[DFT-PBEsol] MgTlO6I in P312 (remark: without LO-TO splitting): ω_max(Γ) = 663 cm-1
[DFT-r2SCAN] MoGeSi in P4/nmm, (101) surface, t_film = 12.4 Å: work function φ = 4.91 eV
[DFT-r2SCAN] cadmium(II) oxide (CdO) in Fm-3m, Br-on-O substitution (Br_O), sublattice concentration 1/16: density of electronic states g(E) within roughly 0.4 eV on either side of the Fermi level = 0.038 states/eV per atom
[DFT-PBEsol] CsCl-type RhIn in Pm-3m: density of electronic states g(E) within roughly 0.4 eV on either side of the Fermi level = 0.496 states/eV per atom, elastic stiffness c11 = 154.9 GPa, elastic stiffness c12 = 185.8 GPa, elastic stiffness c44 = 83.78 GPa
[r2SCAN-L] Au8Ag3Ga2 in Cmmm, neutral Au interstitial (Au_i), 26-atom host supercell: density of electronic states g(E) within roughly 0.4 eV on either side of the Fermi level = 0.307 states/eV per atom
[DFT (LDA)] AuInTe2 in Pccm, two-dimensional (2D) nanosheet, 1-layer-thick film: VBM depth below vacuum = 5.64 eV
[DFT-r2SCAN] Ba4Ir2O9 in P-3m1, As-on-O substitution (As_O) (6-fold site), sublattice concentration 1/18: substitution energy E_sub = 3.70 eV
[MS0] NaLi2Sb in Fm-3m, (110) surface, 12.0 Å film (remark: doubtful: it includes the strain energy of another functional's geometry): γ_surf = 0.53 J/m²
[DFT-r2SCAN] Pd2In3 in P-3m1, As-on-In substitution (As_In) (6-fold site), sublattice concentration 1/18: cell length a = 4.540 angstrom, lattice parameter c = 5.564 angstrom, ⟨dNN⟩ (dopant site, 6-fold coordination) = 2.696 angstrom, ΔV_atom/V_atom = -0.524 %
[DFT-r2SCAN] FeCo4Ni in P3m1: cell length a = 2.470 angstrom, lattice parameter c = 12.33 angstrom, calculated density = 8.927 g/cm3, avg. NN distance rNN = 2.467 angstrom, minimum distance between any two atoms = 2.464 angstrom
[DFT-r2SCAN] MgAu6Zn5 in C2/m, neutral N interstitial, 24-atom cell, from the pure elements: ΔEf = 2.02 eV
[revTPSS] SrPbCuO3 in C2/c (remark: doubtful: it includes the strain energy of another functional's geometry): Sr2CuO3–Pb2CuO3 mixing energy (Immm endmembers as reference) = -17.81 meV/atom